LaBi in Fm-3m, temperature: 300, grain: 50
functional: Boltzmann equation in PET-MAD, on a structure that the potential relaxed and DFT didn't
mean lattice thermal conductivity at 300 K by the Boltzmann equation in a learned potential: 7.66 W/(m K)
lattice thermal conductivity in its best direction at 300 K by the Boltzmann equation in a learned potential: 7.66 W/(m K)
lattice thermal conductivity in its worst direction at 300 K by the Boltzmann equation in a learned potential: 7.66 W/(m K)
ratio of the best direction's lattice thermal conductivity to the worst's at 300 K by the Boltzmann equation in a learned potential: 1.00
mean lattice thermal conductivity with one isotope of each element at 300 K by the Boltzmann equation in a learned potential: 7.66 W/(m K)
mean width of the phonons, as a share of their frequency, at 300 K by the Boltzmann equation in a learned potential: 1.44 %

CaBe2P2O8 in No. 147, temperature: 300
functional: Boltzmann equation in PET-MAD, on a structure that the potential relaxed and DFT didn't
mean lattice thermal conductivity at 300 K by the Boltzmann equation in a learned potential: 10.49 W/(m K)
lattice thermal conductivity in its best direction at 300 K by the Boltzmann equation in a learned potential: 11.59 W/(m K)
lattice thermal conductivity in its worst direction at 300 K by the Boltzmann equation in a learned potential: 8.28 W/(m K)
ratio of the best direction's lattice thermal conductivity to the worst's at 300 K by the Boltzmann equation in a learned potential: 1.40
mean lattice thermal conductivity with one isotope of each element at 300 K by the Boltzmann equation in a learned potential: 10.55 W/(m K)
mean width of the phonons, as a share of their frequency, at 300 K by the Boltzmann equation in a learned potential: 1.06 %

NaCuO2 in No. 63, temperature: 300
functional: Boltzmann equation in PET-MAD, on a structure that the potential relaxed and DFT didn't
mean lattice thermal conductivity at 300 K by the Boltzmann equation in a learned potential: 9.02 W/(m K)
lattice thermal conductivity in its best direction at 300 K by the Boltzmann equation in a learned potential: 18.37 W/(m K)
lattice thermal conductivity in its worst direction at 300 K by the Boltzmann equation in a learned potential: 4.09 W/(m K)
ratio of the best direction's lattice thermal conductivity to the worst's at 300 K by the Boltzmann equation in a learned potential: 4.49
mean lattice thermal conductivity with one isotope of each element at 300 K by the Boltzmann equation in a learned potential: 9.10 W/(m K)
mean width of the phonons, as a share of their frequency, at 300 K by the Boltzmann equation in a learned potential: 2.38 %

GeSi in P-3m1, temperature: 300
functional: Boltzmann equation in PET-MAD, on a structure that the potential relaxed and DFT didn't
mean lattice thermal conductivity at 300 K by the Boltzmann equation in a learned potential: 37.98 W/(m K)
lattice thermal conductivity in its best direction at 300 K by the Boltzmann equation in a learned potential: 46.40 W/(m K)
lattice thermal conductivity in its worst direction at 300 K by the Boltzmann equation in a learned potential: 21.14 W/(m K)
ratio of the best direction's lattice thermal conductivity to the worst's at 300 K by the Boltzmann equation in a learned potential: 2.20
mean lattice thermal conductivity with one isotope of each element at 300 K by the Boltzmann equation in a learned potential: 41.64 W/(m K)
mean width of the phonons, as a share of their frequency, at 300 K by the Boltzmann equation in a learned potential: 0.36 %

ReNBr2 in Imm2, temperature: 300
functional: Boltzmann equation in PET-MAD, on a structure that the potential relaxed and DFT didn't
mean lattice thermal conductivity at 300 K by the Boltzmann equation in a learned potential: 8.44 W/(m K)
lattice thermal conductivity in its best direction at 300 K by the Boltzmann equation in a learned potential: 17.47 W/(m K)
lattice thermal conductivity in its worst direction at 300 K by the Boltzmann equation in a learned potential: 0.38 W/(m K)
ratio of the best direction's lattice thermal conductivity to the worst's at 300 K by the Boltzmann equation in a learned potential: 46.28
mean lattice thermal conductivity with one isotope of each element at 300 K by the Boltzmann equation in a learned potential: 8.51 W/(m K)
mean width of the phonons, as a share of their frequency, at 300 K by the Boltzmann equation in a learned potential: 1.10 %

Mg4TiW2O12 in R-3, temperature: 300
functional: Boltzmann equation in PET-MAD, on a structure that the potential relaxed and DFT didn't
mean lattice thermal conductivity at 300 K by the Boltzmann equation in a learned potential: 3.17 W/(m K)
lattice thermal conductivity in its best direction at 300 K by the Boltzmann equation in a learned potential: 3.23 W/(m K)
lattice thermal conductivity in its worst direction at 300 K by the Boltzmann equation in a learned potential: 3.05 W/(m K)
ratio of the best direction's lattice thermal conductivity to the worst's at 300 K by the Boltzmann equation in a learned potential: 1.06
mean lattice thermal conductivity with one isotope of each element at 300 K by the Boltzmann equation in a learned potential: 3.18 W/(m K)
mean width of the phonons, as a share of their frequency, at 300 K by the Boltzmann equation in a learned potential: 4.40 %

BaPdTe2 in No. 63, temperature: 300
functional: Boltzmann equation in PET-MAD, on a structure that the potential relaxed and DFT didn't
mean lattice thermal conductivity at 300 K by the Boltzmann equation in a learned potential: 0.71 W/(m K)
lattice thermal conductivity in its best direction at 300 K by the Boltzmann equation in a learned potential: 0.80 W/(m K)
lattice thermal conductivity in its worst direction at 300 K by the Boltzmann equation in a learned potential: 0.59 W/(m K)
ratio of the best direction's lattice thermal conductivity to the worst's at 300 K by the Boltzmann equation in a learned potential: 1.35
mean lattice thermal conductivity with one isotope of each element at 300 K by the Boltzmann equation in a learned potential: 0.72 W/(m K)
mean width of the phonons, as a share of their frequency, at 300 K by the Boltzmann equation in a learned potential: 4.40 %

KMgAs in No. 129, temperature: 300
functional: Boltzmann equation in PET-MAD, on a structure that the potential relaxed and DFT didn't
mean lattice thermal conductivity at 300 K by the Boltzmann equation in a learned potential: 4.33 W/(m K)
lattice thermal conductivity in its best direction at 300 K by the Boltzmann equation in a learned potential: 5.60 W/(m K)
lattice thermal conductivity in its worst direction at 300 K by the Boltzmann equation in a learned potential: 1.81 W/(m K)
ratio of the best direction's lattice thermal conductivity to the worst's at 300 K by the Boltzmann equation in a learned potential: 3.09
mean lattice thermal conductivity with one isotope of each element at 300 K by the Boltzmann equation in a learned potential: 4.40 W/(m K)
mean width of the phonons, as a share of their frequency, at 300 K by the Boltzmann equation in a learned potential: 1.50 %

SnGe2O6 in No. 162, temperature: 300
functional: Boltzmann equation in PET-MAD, on a structure that the potential relaxed and DFT didn't
mean lattice thermal conductivity at 300 K by the Boltzmann equation in a learned potential: 28.94 W/(m K)
lattice thermal conductivity in its best direction at 300 K by the Boltzmann equation in a learned potential: 29.79 W/(m K)
lattice thermal conductivity in its worst direction at 300 K by the Boltzmann equation in a learned potential: 28.51 W/(m K)
ratio of the best direction's lattice thermal conductivity to the worst's at 300 K by the Boltzmann equation in a learned potential: 1.04
mean lattice thermal conductivity with one isotope of each element at 300 K by the Boltzmann equation in a learned potential: 30.14 W/(m K)
mean width of the phonons, as a share of their frequency, at 300 K by the Boltzmann equation in a learned potential: 0.84 %

Rb6MgCl8 in Fm-3m, temperature: 300
functional: Boltzmann equation in PET-MAD, on a structure that the potential relaxed and DFT didn't
mean lattice thermal conductivity at 300 K by the Boltzmann equation in a learned potential: 1.03 W/(m K)
lattice thermal conductivity in its best direction at 300 K by the Boltzmann equation in a learned potential: 1.03 W/(m K)
lattice thermal conductivity in its worst direction at 300 K by the Boltzmann equation in a learned potential: 1.03 W/(m K)
ratio of the best direction's lattice thermal conductivity to the worst's at 300 K by the Boltzmann equation in a learned potential: 1.00
mean lattice thermal conductivity with one isotope of each element at 300 K by the Boltzmann equation in a learned potential: 1.04 W/(m K)
mean width of the phonons, as a share of their frequency, at 300 K by the Boltzmann equation in a learned potential: 6.50 %

Mg3NiO4 in No. 221, temperature: 300, grain: 20
functional: Boltzmann equation in PET-OMat, on a structure that the potential relaxed and DFT didn't
mean lattice thermal conductivity at 300 K by the Boltzmann equation in a learned potential: 26.70 W/(m K)
lattice thermal conductivity in its best direction at 300 K by the Boltzmann equation in a learned potential: 26.70 W/(m K)
lattice thermal conductivity in its worst direction at 300 K by the Boltzmann equation in a learned potential: 26.70 W/(m K)
ratio of the best direction's lattice thermal conductivity to the worst's at 300 K by the Boltzmann equation in a learned potential: 1.00
mean lattice thermal conductivity with one isotope of each element at 300 K by the Boltzmann equation in a learned potential: 27.89 W/(m K)
mean width of the phonons, as a share of their frequency, at 300 K by the Boltzmann equation in a learned potential: 1.23 %

FeOs2GaAlSi3 in No. 2, temperature: 300
functional: Boltzmann equation in PET-MAD, on a structure that the potential relaxed and DFT didn't
mean lattice thermal conductivity at 300 K by the Boltzmann equation in a learned potential: 5.44 W/(m K)
lattice thermal conductivity in its best direction at 300 K by the Boltzmann equation in a learned potential: 5.90 W/(m K)
lattice thermal conductivity in its worst direction at 300 K by the Boltzmann equation in a learned potential: 4.68 W/(m K)
ratio of the best direction's lattice thermal conductivity to the worst's at 300 K by the Boltzmann equation in a learned potential: 1.26
mean lattice thermal conductivity with one isotope of each element at 300 K by the Boltzmann equation in a learned potential: 5.49 W/(m K)
mean width of the phonons, as a share of their frequency, at 300 K by the Boltzmann equation in a learned potential: 1.13 %

zinc-blende MgTe, temperature: 300
functional: Boltzmann equation in PET-MAD, on a structure that the potential relaxed and DFT didn't
mean lattice thermal conductivity at 300 K by the Boltzmann equation in a learned potential: 17.08 W/(m K)
lattice thermal conductivity in its best direction at 300 K by the Boltzmann equation in a learned potential: 17.08 W/(m K)
lattice thermal conductivity in its worst direction at 300 K by the Boltzmann equation in a learned potential: 17.08 W/(m K)
ratio of the best direction's lattice thermal conductivity to the worst's at 300 K by the Boltzmann equation in a learned potential: 1.00
mean lattice thermal conductivity with one isotope of each element at 300 K by the Boltzmann equation in a learned potential: 17.91 W/(m K)
mean width of the phonons, as a share of their frequency, at 300 K by the Boltzmann equation in a learned potential: 0.87 %

BaZr2CoNiBiSb2 in No. 156, temperature: 300
functional: Boltzmann equation in PET-MAD, on a structure that the potential relaxed and DFT didn't
mean lattice thermal conductivity at 300 K by the Boltzmann equation in a learned potential: 3.56 W/(m K)
lattice thermal conductivity in its best direction at 300 K by the Boltzmann equation in a learned potential: 4.07 W/(m K)
lattice thermal conductivity in its worst direction at 300 K by the Boltzmann equation in a learned potential: 2.53 W/(m K)
ratio of the best direction's lattice thermal conductivity to the worst's at 300 K by the Boltzmann equation in a learned potential: 1.61
mean lattice thermal conductivity with one isotope of each element at 300 K by the Boltzmann equation in a learned potential: 3.59 W/(m K)
mean width of the phonons, as a share of their frequency, at 300 K by the Boltzmann equation in a learned potential: 0.90 %

ZnBeSe2 in No. 115, temperature: 300
functional: Boltzmann equation in PET-MAD, on a structure that the potential relaxed and DFT didn't
mean lattice thermal conductivity at 300 K by the Boltzmann equation in a learned potential: 25.66 W/(m K)
lattice thermal conductivity in its best direction at 300 K by the Boltzmann equation in a learned potential: 28.33 W/(m K)
lattice thermal conductivity in its worst direction at 300 K by the Boltzmann equation in a learned potential: 20.32 W/(m K)
ratio of the best direction's lattice thermal conductivity to the worst's at 300 K by the Boltzmann equation in a learned potential: 1.39
mean lattice thermal conductivity with one isotope of each element at 300 K by the Boltzmann equation in a learned potential: 28.59 W/(m K)
mean width of the phonons, as a share of their frequency, at 300 K by the Boltzmann equation in a learned potential: 0.52 %

SnO2 in No. 10, temperature: 300
functional: Boltzmann equation in PET-MAD, on a structure that the potential relaxed and DFT didn't
mean lattice thermal conductivity at 300 K by the Boltzmann equation in a learned potential: 19.93 W/(m K)
lattice thermal conductivity in its best direction at 300 K by the Boltzmann equation in a learned potential: 34.01 W/(m K)
lattice thermal conductivity in its worst direction at 300 K by the Boltzmann equation in a learned potential: 11.97 W/(m K)
ratio of the best direction's lattice thermal conductivity to the worst's at 300 K by the Boltzmann equation in a learned potential: 2.84
mean lattice thermal conductivity with one isotope of each element at 300 K by the Boltzmann equation in a learned potential: 21.07 W/(m K)
mean width of the phonons, as a share of their frequency, at 300 K by the Boltzmann equation in a learned potential: 0.75 %
measured: SnO2 (P42/mnm): thermal conductivity 30.4 W/(m K) (328 K)

Ba4Mn3O10 in No. 64, temperature: 300
functional: Boltzmann equation in PET-OMat, on a structure that the potential relaxed and DFT didn't
mean lattice thermal conductivity at 300 K by the Boltzmann equation in a learned potential: 2.04 W/(m K)
lattice thermal conductivity in its best direction at 300 K by the Boltzmann equation in a learned potential: 2.31 W/(m K)
lattice thermal conductivity in its worst direction at 300 K by the Boltzmann equation in a learned potential: 1.68 W/(m K)
ratio of the best direction's lattice thermal conductivity to the worst's at 300 K by the Boltzmann equation in a learned potential: 1.37
mean lattice thermal conductivity with one isotope of each element at 300 K by the Boltzmann equation in a learned potential: 2.04 W/(m K)
mean width of the phonons, as a share of their frequency, at 300 K by the Boltzmann equation in a learned potential: 2.75 %

CuPdO2 in No. 131, temperature: 300
functional: Boltzmann equation in PET-MAD, on a structure that the potential relaxed and DFT didn't
mean lattice thermal conductivity at 300 K by the Boltzmann equation in a learned potential: 31.10 W/(m K)
lattice thermal conductivity in its best direction at 300 K by the Boltzmann equation in a learned potential: 33.86 W/(m K)
lattice thermal conductivity in its worst direction at 300 K by the Boltzmann equation in a learned potential: 29.71 W/(m K)
ratio of the best direction's lattice thermal conductivity to the worst's at 300 K by the Boltzmann equation in a learned potential: 1.14
mean lattice thermal conductivity with one isotope of each element at 300 K by the Boltzmann equation in a learned potential: 32.20 W/(m K)
mean width of the phonons, as a share of their frequency, at 300 K by the Boltzmann equation in a learned potential: 1.05 %

BeSiP2 in Pmc21, temperature: 300
functional: Boltzmann equation in PET-MAD, on a structure that the potential relaxed and DFT didn't
mean lattice thermal conductivity at 300 K by the Boltzmann equation in a learned potential: 110.61 W/(m K)
lattice thermal conductivity in its best direction at 300 K by the Boltzmann equation in a learned potential: 136.91 W/(m K)
lattice thermal conductivity in its worst direction at 300 K by the Boltzmann equation in a learned potential: 96.72 W/(m K)
ratio of the best direction's lattice thermal conductivity to the worst's at 300 K by the Boltzmann equation in a learned potential: 1.42
mean lattice thermal conductivity with one isotope of each element at 300 K by the Boltzmann equation in a learned potential: 113.05 W/(m K)
mean width of the phonons, as a share of their frequency, at 300 K by the Boltzmann equation in a learned potential: 0.26 %

LiCu5V2S8 in No. 111, temperature: 300
functional: Boltzmann equation in PET-MAD, on a structure that the potential relaxed and DFT didn't
mean lattice thermal conductivity at 300 K by the Boltzmann equation in a learned potential: 6.91 W/(m K)
lattice thermal conductivity in its best direction at 300 K by the Boltzmann equation in a learned potential: 8.98 W/(m K)
lattice thermal conductivity in its worst direction at 300 K by the Boltzmann equation in a learned potential: 2.79 W/(m K)
ratio of the best direction's lattice thermal conductivity to the worst's at 300 K by the Boltzmann equation in a learned potential: 3.22
mean lattice thermal conductivity with one isotope of each element at 300 K by the Boltzmann equation in a learned potential: 6.96 W/(m K)
mean width of the phonons, as a share of their frequency, at 300 K by the Boltzmann equation in a learned potential: 1.93 %

LuAlB2O6 in No. 148, temperature: 300
functional: Boltzmann equation in PET-MAD, on a structure that the potential relaxed and DFT didn't
mean lattice thermal conductivity at 300 K by the Boltzmann equation in a learned potential: 11.34 W/(m K)
lattice thermal conductivity in its best direction at 300 K by the Boltzmann equation in a learned potential: 11.60 W/(m K)
lattice thermal conductivity in its worst direction at 300 K by the Boltzmann equation in a learned potential: 11.21 W/(m K)
ratio of the best direction's lattice thermal conductivity to the worst's at 300 K by the Boltzmann equation in a learned potential: 1.03
mean lattice thermal conductivity with one isotope of each element at 300 K by the Boltzmann equation in a learned potential: 11.43 W/(m K)
mean width of the phonons, as a share of their frequency, at 300 K by the Boltzmann equation in a learned potential: 1.22 %

ScAl(BO3)2 in No. 148, temperature: 300
functional: Boltzmann equation in PET-MAD, on a structure that the potential relaxed and DFT didn't
mean lattice thermal conductivity at 300 K by the Boltzmann equation in a learned potential: 19.43 W/(m K)
lattice thermal conductivity in its best direction at 300 K by the Boltzmann equation in a learned potential: 19.72 W/(m K)
lattice thermal conductivity in its worst direction at 300 K by the Boltzmann equation in a learned potential: 18.84 W/(m K)
ratio of the best direction's lattice thermal conductivity to the worst's at 300 K by the Boltzmann equation in a learned potential: 1.05
mean lattice thermal conductivity with one isotope of each element at 300 K by the Boltzmann equation in a learned potential: 19.60 W/(m K)
mean width of the phonons, as a share of their frequency, at 300 K by the Boltzmann equation in a learned potential: 0.90 %

TlBaLaSc2Se2S4 in No. 9, temperature: 300
functional: Boltzmann equation in PET-MAD, on a structure that the potential relaxed and DFT didn't
mean lattice thermal conductivity at 300 K by the Boltzmann equation in a learned potential: 0.50 W/(m K)
lattice thermal conductivity in its best direction at 300 K by the Boltzmann equation in a learned potential: 0.70 W/(m K)
lattice thermal conductivity in its worst direction at 300 K by the Boltzmann equation in a learned potential: 0.37 W/(m K)
ratio of the best direction's lattice thermal conductivity to the worst's at 300 K by the Boltzmann equation in a learned potential: 1.90
mean lattice thermal conductivity with one isotope of each element at 300 K by the Boltzmann equation in a learned potential: 0.50 W/(m K)
mean width of the phonons, as a share of their frequency, at 300 K by the Boltzmann equation in a learned potential: 6.35 %

FeSbO4 in No. 109, temperature: 300
functional: Boltzmann equation in PET-OMat, on a structure that the potential relaxed and DFT didn't
mean lattice thermal conductivity at 300 K by the Boltzmann equation in a learned potential: 20.01 W/(m K)
lattice thermal conductivity in its best direction at 300 K by the Boltzmann equation in a learned potential: 24.89 W/(m K)
lattice thermal conductivity in its worst direction at 300 K by the Boltzmann equation in a learned potential: 17.56 W/(m K)
ratio of the best direction's lattice thermal conductivity to the worst's at 300 K by the Boltzmann equation in a learned potential: 1.42
mean lattice thermal conductivity with one isotope of each element at 300 K by the Boltzmann equation in a learned potential: 20.11 W/(m K)
mean width of the phonons, as a share of their frequency, at 300 K by the Boltzmann equation in a learned potential: 1.12 %